DFT results

Crystal & Space group & System & Theory & Remark & Result & experimental value \\
\hline
CuIn$_{2}$PSe$_{2}$ & I-4m2, no. 119 & (1 0 0) face, 10.3 Å film & LDA & doubtful: it includes the strain energy of another functional's geometry & surface formation energy 0.66 J/m^2 & - \\
VWIrRh$_{5}$ & Amm2, no. 38 & - & PBEsol & - & N(E) within ~0.4 eV of E$_{F}$ 0.658 states/eV per atom; G$_{Hill}$ 166.5 GPa; E$_{Hill}$ 424.8 GPa; maximum phonon frequency at Γ (simulation cell) 262.3 cm⁻¹; energy of mixing ΔE$_{mix}$ (reference states: W$_{2}$IrRh$_{5}$ and V$_{2}$IrRh$_{5}$, both in space group Amm2) -3.500 meV atom⁻¹; polycrystalline Poisson's ratio ν (Hill average) 0.276 & - \\
ordered Hf$_{0.5}$Ti$_{0.5}$O$_{2}$ & Pnc2, no. 30 & neutral Va$_\text{Ti}$ center, 24-atom cell & HSE06 & - & calculated largest energy gap near the Fermi level 1.918 eV; calculated highest occupied to lowest unoccupied eigenvalue gap 1.918 eV; total magnetic moment per cell 4 μ_B; largest atomic spin magnetic moment 0.803 μ_B & Hf0.5Ti0.5O2 (orthorhombic, Pbcn): optical gap 3.42 eV (film, annealed, indirect allowed transition, XPS Hf:Ti 0.38:0.62, optical absorption) \\
Y$_{2}$SSeH$_{2}$ & P-3m1, no. 164 & (11-20) face, 5.6 Å film & HSE06 & - & calculated energy gap 2.61 eV & - \\
Pt$_{2}$Si & P31m, no. 157 & vanadium incorporated on the platinum sublattice (4-fold site), 1 in 18 & HSE06 & - & N(E) within ~0.4 eV of E$_{F}$ 0.158 states/eV per atom; degree of spin polarisation around E$_{F}$ 8.73 %; total magnetic moment per cell 3.036 μ_B; largest atomic spin magnetic moment 2.221 μ_B & - \\
Ca2PbI6 & P-31m & neutral H interstitial, 27-atom cell, from the pure elements & rVV10 & - & ΔE$_{f}$ 2.02 eV & - \\
Cu$_{2}$GeS$_{3}$ & Imm2, no. 44 & Pb$_\text{Cu}$ center, 1 in 10 & PBEsol & - & substitution energy E$_{sub}$ 1.19 eV & - \\
NaRhS$_{2}$ & P-3m1, no. 164 & - & HSE06 & - & a-axis lattice constant 3.583 Å; c-axis length 6.364 Å; density ρ 4.459 g cm⁻³; mean nearest-neighbor separation 2.508 Å; minimum interatomic distance 2.387 Å & - \\
CaMnGe$_{2}$O$_{7}$ & C2, no. 5 & neutral Ar$_\text{i}$ center, 33-atom cell, from the pure elements & r²SCAN+rVV10 & doubtful: the cell, or its vacuum, may be too small for this result & ΔE$_{f}$ 4.43 eV & - \\
PdAu$_{2}$Al$_{6}$ & Immm, no. 71 & (0 0 1) face, 19.0 Å film & r²SCAN+rVV10 & doubtful: it includes the strain energy of another functional's geometry & surface formation energy 1.48 J/m^2 & - \\
Mn2CoO6 & P-31m & sheet, 1 layer & rVV10 & - & total magnetic moment per atom 0.76 μ_B/atom & - \\
V2MoGe2 & P4/mbm & - & TM & - & N(E) within ~0.4 eV of E$_{F}$ 0.882 states/eV per atom & - \\
ordered ZrS0.5Se0.5Te & Pm & - & LDA & doubtful: it includes the strain energy of another functional's geometry & formation energy per atom -1.24 eV atom⁻¹ & - \\
In$_{8}$Al$_{15}$GeP$_{24}$ & R3, no. 146 & - & rev-vdW-DF2 & doubtful & largest atomic spin magnetic moment 0.034 μ_B & - \\
Nb$_{6}$SnPb & Pm-3, no. 200 & - & PET-OMat-S (machine-learned potential) & - & atomic volume 19.2 Å³ per atom & - \\
Pd2Al & Pnma & Li substituting for Al, 1 in 8 & AM05 & - & N(E) within ~0.4 eV of E$_{F}$ 0.348 states/eV per atom & - \\
SrCuGe$_{2}$ & P2$_{1}$/m, no. 11 & - & r2SCAN & - & N(E) within ~0.4 eV of E$_{F}$ 0.319 states/eV per atom & - \\
Ta$_{2}$NiAl$_{3}$ & P6$_{3}$/mmc, no. 194 & (10-10) face, 8.8 Å film & r2SCAN & - & mean nearest-neighbor separation 2.574 Å; extent of the slab's atomic coordinates along the surface normal 7.600 Å; minimum interatomic distance 2.442 Å & - \\
Mg$_{4}$RhPd$_{2}$Au & R-3m, no. 166 & neutral Va$_\text{Au}$ center, 32-atom cell & r2SCAN & - & N(E) within ~0.4 eV of E$_{F}$ 0.354 states/eV per atom & - \\
GaAlInN$_{3}$ & Cc, no. 9 & - & PBEsol & - & electron effective mass m* 0.16 m0 & - \\
GaAl$_{5}$P$_{6}$ & P-4m2, no. 115 & neutral Va$_\text{P}$ center (site 2 of 3), 48-atom cell & TASK & doubtful & total magnetic moment per cell 1.032 μ_B & - \\
SrPd$_{2}$Ge$_{2}$ & I4/mmm, no. 139 & (1 0 0) face, 8.7 Å film & r2SCAN & - & mean nearest-neighbor separation 2.622 Å; extent of the slab's atomic coordinates along the surface normal 6.853 Å; minimum interatomic distance 2.459 Å & - \\
Tl$_{3}$BS$_{3}$ & P2$_{1}$/m, no. 11 & As$_\text{S}$ center (site 2 of 2), 1 in 12 & HSE06 & - & calculated largest energy gap near the Fermi level 0.861 eV; calculated highest occupied to lowest unoccupied eigenvalue gap 0.000 eV & - \\
MgNi2IrO6 & R3 & Pt substituting for Ni (site 1 of 2), 1 in 8 & r2SCAN & - & a-axis lattice constant 5.060 Å; c-axis length 13.66 Å; mean distance between the dopant and its 6 nearest neighbours 2.022 Å; relative variation of the volume per atom 1.727 % & - \\
CuCd$_{2}$GaS$_{4}$ & Cm, no. 8 & neutral Cd$_\text{Ga}$ center, 32-atom cell & HISS & - & calculated largest energy gap near the Fermi level 0.876 eV; calculated highest occupied to lowest unoccupied eigenvalue gap 0.000 eV; largest atomic spin magnetic moment 0.127 μ_B & - \\
YCuS2 & Pnma & (100) surface, 6.6 Å film & HSE06 & - & calculated energy gap 3.12 eV & - \\
Mg$_{2}$Pd$_{2}$In$_{3}$ & C2/m, no. 12 & - & PBEsol & without LO-TO splitting & highest phonon wavenumber at q = 0 (without LO–TO splitting) 230 cm⁻¹ & - \\
Ir$_{2}$Co & C2/m, no. 12 & Mn$_\text{Co}$ center, 8.33% Mn & PBEsol & - & N(E) within ~0.4 eV of E$_{F}$ 1.223 states/eV per atom; degree of spin polarisation around E$_{F}$ -0.44 %; total magnetic moment per cell 18.17 μ_B; largest atomic spin magnetic moment 2.098 μ_B & - \\
Mg$_{3}$CdSn$_{2}$O$_{8}$ & Pm, no. 6 & - & TASK & - & electron effective mass m* 0.36 m0 & - \\
PbTiO$_{3}$ & C2/c, no. 15 & P$_\text{O}$ center (site 2 of 3), 1 in 24 & HSE06 & doubtful & calculated largest energy gap near the Fermi level 1.430 eV & - \\
Zr$_{3}$Ni$_{4}$Bi$_{2}$Sb$_{2}$ & Fmm2, no. 42 & - & HSE06 & - & calculated largest energy gap near the Fermi level 0.631 eV; calculated highest occupied to lowest unoccupied eigenvalue gap 0.631 eV & - \\
FeRh$_{2}$Ge & - & film with its surfaces parallel to the (100) planes, about 8 Å thick (on the ordered crystal's own axes), with Ru for the outermost Fe & r2SCAN & - & total magnetic moment per atom 0.87 μ_B/atom & - \\